Relaxed structures from a DFT study of TaI2 adsorbed on Al-terminated Al3Ta(110) precovered with 9.3 C per nm²

They can include metastable forms and reference structures, such as a clean host or a free molecule. Learned potentials proposed many of the starting structures, and made any amorphous part.

A slab (Al66C13I2Ta19), relaxed in rev-vdW-DF2 with the first 48 atoms held:
100
Lattice="10.8783 0 0 -2.7196 12.8247 0 0 0 25" pbc="T T F"
Al 1.36 2.138 6
Al 4.079 2.138 6
Al 6.799 2.138 6
Al 9.518 2.138 6
Al -1.36 6.412 6
Al 1.36 6.412 6
Al 4.079 6.412 6
Al 6.799 6.412 6
Al -1.36 10.687 6
Al 1.36 10.687 6
Al 4.079 10.687 6
Al 6.799 10.687 6
Al 0 0 7.36
Ta 2.72 0 7.36
Al 5.439 0 7.36
Ta 8.159 0 7.36
Ta 0 4.275 7.36
Al 2.72 4.275 7.36
Ta 5.439 4.275 7.36
Al 8.159 4.275 7.36
Al 0 8.55 7.36
Ta 2.72 8.55 7.36
Al 5.439 8.55 7.36
Ta 8.159 8.55 7.36
Al 1.36 2.138 8.72
Al 4.079 2.138 8.72
Al 6.799 2.138 8.72
Al 9.518 2.138 8.72
Al -1.36 6.412 8.72
Al 1.36 6.412 8.72
Al 4.079 6.412 8.72
Al 6.799 6.412 8.72
Al -1.36 10.687 8.72
Al 1.36 10.687 8.72
Al 4.079 10.687 8.72
Al 6.799 10.687 8.72
Ta 0 0 10.079
Al 2.72 0 10.079
Ta 5.439 0 10.079
Al 8.159 0 10.079
Al 0 4.275 10.079
Ta 2.72 4.275 10.079
Al 5.439 4.275 10.079
Ta 8.159 4.275 10.079
Ta 0 8.55 10.079
Al 2.72 8.55 10.079
Ta 5.439 8.55 10.079
Al 8.159 8.55 10.079
Al 4.022 2.098 11.343
Al 9.525 2.111 11.31
Al 6.699 2.197 11.268
Al -1.323 10.707 11.332
Al 1.33 2.037 11.441
Al 1.404 6.343 11.444
Al 6.828 6.391 11.354
Al 1.364 10.66 11.405
Al 4.093 10.769 11.428
Al 6.873 10.732 11.49
Al -1.305 6.362 11.589
Al 4.154 6.462 11.619
Al 2.688 3.963 12.73
Ta 8.102 8.459 12.718
Ta 0.018 12.76 12.702
Ta 7.915 0.4 12.827
Ta -0.038 4.052 12.845
Al 8.125 3.895 12.854
Ta 5.418 4.136 12.894
Ta 2.544 8.432 12.885
Al -0.144 8.925 12.934
C 6.949 2.216 13.338
Al 5.275 9.308 13.258
C 4.464 11.288 13.489
Al 0.226 0.667 13.633
C 1.418 2.346 13.623
C -1.28 7.375 13.611
Al 5.099 1.581 13.658
C 1.312 10.068 13.736
C 7.07 10.076 13.698
Al 2.593 11.607 13.689
Al 6.083 6.728 13.829
C 4.306 7.699 13.871
Al -1.994 10.737 13.92
Al 0.612 6.603 13.973
C 7.072 5.067 14.315
C 9.312 0.508 14.35
C 3.55 4.56 14.41
C 4.193 0.159 14.534
Al 8.977 5.712 14.512
Al 6.105 11.466 14.657
C -1.204 12.304 14.658
C -0.094 4.902 14.839
Al 3.176 6.472 14.857
Al 9.174 2.317 15.073
Al 0.462 11.326 15.062
Al 2.545 1.167 15.201
Ta 1.667 3.84 15.181
Al 6.839 3.359 15.336
Al 4.315 3.275 15.777
I 0.17 2.416 17.236
I 2.564 6.084 17.408

A slab (Al66C13I2Ta19), relaxed in rev-vdW-DF2 with the first 48 atoms held:
100
Lattice="10.8783 0 0 -2.7196 12.8247 0 0 0 25" pbc="T T F"
Al 1.36 2.138 6
Al 4.079 2.138 6
Al 6.799 2.138 6
Al 9.518 2.138 6
Al -1.36 6.412 6
Al 1.36 6.412 6
Al 4.079 6.412 6
Al 6.799 6.412 6
Al -1.36 10.687 6
Al 1.36 10.687 6
Al 4.079 10.687 6
Al 6.799 10.687 6
Al 0 0 7.36
Ta 2.72 0 7.36
Al 5.439 0 7.36
Ta 8.159 0 7.36
Ta 0 4.275 7.36
Al 2.72 4.275 7.36
Ta 5.439 4.275 7.36
Al 8.159 4.275 7.36
Al 0 8.55 7.36
Ta 2.72 8.55 7.36
Al 5.439 8.55 7.36
Ta 8.159 8.55 7.36
Al 1.36 2.138 8.72
Al 4.079 2.138 8.72
Al 6.799 2.138 8.72
Al 9.518 2.138 8.72
Al -1.36 6.412 8.72
Al 1.36 6.412 8.72
Al 4.079 6.412 8.72
Al 6.799 6.412 8.72
Al -1.36 10.687 8.72
Al 1.36 10.687 8.72
Al 4.079 10.687 8.72
Al 6.799 10.687 8.72
Ta 0 0 10.079
Al 2.72 0 10.079
Ta 5.439 0 10.079
Al 8.159 0 10.079
Al 0 4.275 10.079
Ta 2.72 4.275 10.079
Al 5.439 4.275 10.079
Ta 8.159 4.275 10.079
Ta 0 8.55 10.079
Al 2.72 8.55 10.079
Ta 5.439 8.55 10.079
Al 8.159 8.55 10.079
Al 1.416 10.659 11.302
Al 4.22 10.734 11.271
Al 6.742 2.149 11.361
Al 9.452 2.099 11.355
Al -1.332 6.308 11.415
Al 6.848 6.412 11.409
Al -1.28 10.658 11.371
Al 1.295 2.009 11.516
Al 4.066 2.101 11.469
Al 4.174 6.454 11.471
Al 6.983 10.795 11.491
Al 1.353 6.474 11.674
Ta 7.993 0.051 12.742
Al 2.627 3.992 12.736
Ta 0.08 12.604 12.698
Ta -0.166 4.11 12.824
Ta 5.364 4.31 12.847
Ta 8.443 8.441 12.775
Al 8.025 3.892 12.929
Al 0.303 8.813 12.92
Ta 3.091 8.89 12.939
Al 5.705 9.099 13.014
C 4.495 10.965 13.341
Al 2.725 11.962 13.267
C 1.332 10.504 13.414
C 1.68 7.406 13.495
C 7.339 10.088 13.571
Al 0.253 0.47 13.677
C 1.206 2.402 13.669
Al 5.771 1.709 13.79
Al 6.197 6.782 13.973
Al 8.942 6.009 14.129
C 4.554 7.89 14.081
C 9.277 0.317 14.332
C 4.277 0.471 14.282
C 7.107 5.126 14.378
C -1.132 8.323 14.372
C 3.377 4.629 14.471
Al 3.189 6.587 14.5
Al -1.771 10.384 14.481
Al 6.148 11.222 14.638
C -0.142 5.165 14.668
C -1.058 12.208 14.657
Al 8.902 2.145 14.882
Al 0.385 7.057 14.948
Al 2.541 1.236 15.063
Ta 1.453 3.874 15.145
Al 0.822 11.539 15.079
Al 6.793 3.577 15.543
Al 4.237 3.295 15.685
I -0.198 2.603 17.127
I 1.908 7.061 17.125

A slab (Al66C13I2Ta19), relaxed in rev-vdW-DF2 with the first 48 atoms held:
100
Lattice="10.8783 0 0 -2.7196 12.8247 0 0 0 25" pbc="T T F"
Al 1.36 2.138 6
Al 4.079 2.138 6
Al 6.799 2.138 6
Al 9.518 2.138 6
Al -1.36 6.412 6
Al 1.36 6.412 6
Al 4.079 6.412 6
Al 6.799 6.412 6
Al -1.36 10.687 6
Al 1.36 10.687 6
Al 4.079 10.687 6
Al 6.799 10.687 6
Al 0 0 7.36
Ta 2.72 0 7.36
Al 5.439 0 7.36
Ta 8.159 0 7.36
Ta 0 4.275 7.36
Al 2.72 4.275 7.36
Ta 5.439 4.275 7.36
Al 8.159 4.275 7.36
Al 0 8.55 7.36
Ta 2.72 8.55 7.36
Al 5.439 8.55 7.36
Ta 8.159 8.55 7.36
Al 1.36 2.138 8.72
Al 4.079 2.138 8.72
Al 6.799 2.138 8.72
Al 9.518 2.138 8.72
Al -1.36 6.412 8.72
Al 1.36 6.412 8.72
Al 4.079 6.412 8.72
Al 6.799 6.412 8.72
Al -1.36 10.687 8.72
Al 1.36 10.687 8.72
Al 4.079 10.687 8.72
Al 6.799 10.687 8.72
Ta 0 0 10.079
Al 2.72 0 10.079
Ta 5.439 0 10.079
Al 8.159 0 10.079
Al 0 4.275 10.079
Ta 2.72 4.275 10.079
Al 5.439 4.275 10.079
Ta 8.159 4.275 10.079
Ta 0 8.55 10.079
Al 2.72 8.55 10.079
Ta 5.439 8.55 10.079
Al 8.159 8.55 10.079
Al 6.67 2.173 11.287
Al 3.978 2.135 11.403
Al 9.578 2.138 11.351
Al 9.531 6.338 11.403
Al 4.19 6.393 11.411
Al 6.873 6.399 11.371
Al 1.397 10.636 11.393
Al -1.293 10.681 11.383
Al 4.204 10.772 11.378
Al 1.307 6.457 11.47
Al 6.952 10.784 11.531
Al 1.285 2.038 11.624
Al 2.554 4.375 12.689
Ta 7.986 0.386 12.807
Al 8.033 3.856 12.801
Ta -0.197 4.219 12.803
Ta 8.241 8.453 12.79
Ta 5.316 4.163 12.874
Ta 2.855 8.554 12.873
Ta 0.026 12.749 12.88
Al 0.119 8.642 12.985
Al 5.486 9.325 13.339
C 6.989 2.172 13.38
C 1.608 7.101 13.432
C 4.585 11.235 13.427
Al 2.723 11.616 13.544
C 1.431 10.084 13.568
Al 5.134 1.577 13.711
C 1.967 1.728 13.702
C 7.237 10.165 13.657
Al 5.966 6.758 13.808
Al 8.606 5.996 14.006
Al -1.802 10.692 13.984
C 4.375 7.9 14.127
C 6.867 5.059 14.234
C -1.281 7.759 14.162
Al 0.43 0.54 14.333
C 9.378 0.538 14.371
C 3.381 4.568 14.475
Al 0.197 6.326 14.547
C 4.403 0.035 14.564
Al 6.196 11.49 14.642
Al 9.34 2.496 14.724
Al 3.1 6.518 14.706
Ta 1.493 3.326 14.866
C -0.976 12.055 15.037
Al 0.763 11.164 15.111
Al 6.872 3.348 15.29
Al 2.886 0.928 15.472
Al 4.294 3.303 15.672
I 1.528 6.9 16.918
I 0.055 2.857 17.247

A slab (Al66C13I2Ta19), relaxed in rev-vdW-DF2 with the first 48 atoms held:
100
Lattice="10.8783 0 0 -2.7196 12.8247 0 0 0 25" pbc="T T F"
Al 1.36 2.138 6
Al 4.079 2.138 6
Al 6.799 2.138 6
Al 9.518 2.138 6
Al -1.36 6.412 6
Al 1.36 6.412 6
Al 4.079 6.412 6
Al 6.799 6.412 6
Al -1.36 10.687 6
Al 1.36 10.687 6
Al 4.079 10.687 6
Al 6.799 10.687 6
Al 0 0 7.36
Ta 2.72 0 7.36
Al 5.439 0 7.36
Ta 8.159 0 7.36
Ta 0 4.275 7.36
Al 2.72 4.275 7.36
Ta 5.439 4.275 7.36
Al 8.159 4.275 7.36
Al 0 8.55 7.36
Ta 2.72 8.55 7.36
Al 5.439 8.55 7.36
Ta 8.159 8.55 7.36
Al 1.36 2.138 8.72
Al 4.079 2.138 8.72
Al 6.799 2.138 8.72
Al 9.518 2.138 8.72
Al -1.36 6.412 8.72
Al 1.36 6.412 8.72
Al 4.079 6.412 8.72
Al 6.799 6.412 8.72
Al -1.36 10.687 8.72
Al 1.36 10.687 8.72
Al 4.079 10.687 8.72
Al 6.799 10.687 8.72
Ta 0 0 10.079
Al 2.72 0 10.079
Ta 5.439 0 10.079
Al 8.159 0 10.079
Al 0 4.275 10.079
Ta 2.72 4.275 10.079
Al 5.439 4.275 10.079
Ta 8.159 4.275 10.079
Ta 0 8.55 10.079
Al 2.72 8.55 10.079
Ta 5.439 8.55 10.079
Al 8.159 8.55 10.079
Al 6.67 2.173 11.287
Al 3.977 2.135 11.402
Al 9.576 2.138 11.351
Al 9.531 6.338 11.404
Al 4.189 6.392 11.41
Al 6.873 6.399 11.371
Al 1.397 10.636 11.394
Al -1.294 10.681 11.381
Al 4.204 10.772 11.379
Al 1.307 6.457 11.469
Al 6.951 10.785 11.533
Al 1.283 2.037 11.626
Al 2.553 4.376 12.689
Ta 7.986 0.385 12.808
Al 8.033 3.854 12.801
Ta -0.197 4.219 12.802
Ta 8.24 8.453 12.791
Ta 5.315 4.163 12.873
Ta 2.855 8.553 12.875
Ta 0.027 12.749 12.878
Al 0.118 8.642 12.985
Al 5.485 9.325 13.342
C 6.988 2.173 13.379
C 1.608 7.099 13.432
C 4.585 11.234 13.428
Al 2.723 11.615 13.545
C 1.43 10.083 13.57
Al 5.134 1.576 13.709
C 1.968 1.728 13.699
C 7.236 10.166 13.658
Al 5.965 6.758 13.807
Al 8.605 5.996 14.006
Al -1.804 10.697 13.979
C 4.375 7.899 14.129
C 6.866 5.059 14.233
C -1.281 7.756 14.161
Al 0.428 0.542 14.333
C 9.376 0.539 14.371
C 3.381 4.567 14.474
Al 0.198 6.324 14.547
C 4.402 0.034 14.563
Al 6.195 11.491 14.642
Al 9.342 2.498 14.724
Al 3.101 6.516 14.706
Ta 1.492 3.325 14.865
C -0.978 12.057 15.035
Al 0.761 11.165 15.11
Al 6.872 3.348 15.288
Al 2.885 0.929 15.471
Al 4.294 3.302 15.672
I 1.533 6.895 16.92
I 0.05 2.858 17.244

A slab (Al66C13Ta18), relaxed in rev-vdW-DF2 with the first 48 atoms held:
97
Lattice="10.8783 0 0 -2.7196 12.8247 0 0 0 25" pbc="T T F"
Al 1.36 2.138 6
Al 4.079 2.138 6
Al 6.799 2.138 6
Al 9.518 2.138 6
Al -1.36 6.412 6
Al 1.36 6.412 6
Al 4.079 6.412 6
Al 6.799 6.412 6
Al -1.36 10.687 6
Al 1.36 10.687 6
Al 4.079 10.687 6
Al 6.799 10.687 6
Al 0 0 7.36
Ta 2.72 0 7.36
Al 5.439 0 7.36
Ta 8.159 0 7.36
Ta 0 4.275 7.36
Al 2.72 4.275 7.36
Ta 5.439 4.275 7.36
Al 8.159 4.275 7.36
Al 0 8.55 7.36
Ta 2.72 8.55 7.36
Al 5.439 8.55 7.36
Ta 8.159 8.55 7.36
Al 1.36 2.138 8.72
Al 4.079 2.138 8.72
Al 6.799 2.138 8.72
Al 9.518 2.138 8.72
Al -1.36 6.412 8.72
Al 1.36 6.412 8.72
Al 4.079 6.412 8.72
Al 6.799 6.412 8.72
Al -1.36 10.687 8.72
Al 1.36 10.687 8.72
Al 4.079 10.687 8.72
Al 6.799 10.687 8.72
Ta 0 0 10.079
Al 2.72 0 10.079
Ta 5.439 0 10.079
Al 8.159 0 10.079
Al 0 4.275 10.079
Ta 2.72 4.275 10.079
Al 5.439 4.275 10.079
Ta 8.159 4.275 10.079
Ta 0 8.55 10.079
Al 2.72 8.55 10.079
Ta 5.439 8.55 10.079
Al 8.159 8.55 10.079
Al 1.323 2.064 11.326
Al 6.713 2.133 11.31
Al 9.55 2.081 11.295
Al 4.068 2.114 11.403
Al 6.813 6.4 11.372
Al -1.364 10.695 11.358
Al 1.296 10.684 11.381
Al 6.864 10.733 11.387
Al 4.065 10.759 11.414
Al 1.41 6.347 11.461
Al -1.31 6.396 11.6
Al 4.122 6.462 11.598
Ta 2.598 0.082 12.713
Ta 8.069 0.344 12.848
Ta -0.072 3.936 12.823
Ta 8.018 8.522 12.784
Ta 2.538 8.552 12.8
Al 8.057 3.864 12.883
Al 2.569 3.863 12.955
Ta 5.344 4.15 12.957
Al -0.194 8.831 13.007
Al 5.29 9.318 13.246
C 1.455 2.1 13.398
C 7.055 2.112 13.351
C 4.504 11.244 13.47
Al 2.597 11.535 13.595
C -1.286 7.23 13.698
Al 5.951 6.74 13.827
C 4.215 7.739 13.776
C 1.294 9.96 13.822
Al -2.051 10.863 13.853
Al 0.103 0.779 14.01
Al 0.553 6.407 14.001
C 7.093 9.937 14.008
Al 5.25 1.682 14.056
C 3.784 4.75 14.194
C 4.181 0.123 14.33
C 6.863 5.072 14.348
C 9.578 3.902 14.386
C 9.181 0.454 14.643
Al 8.711 5.701 14.578
Al 2.994 6.45 14.657
C -1.228 12.348 14.742
Al 6.017 11.388 14.802
Al 8.499 2.258 15.032
Al 0.453 11.361 14.997
Al 2.565 1.272 15.126
Al 3.933 3.458 15.692
Al 6.45 3.668 15.745
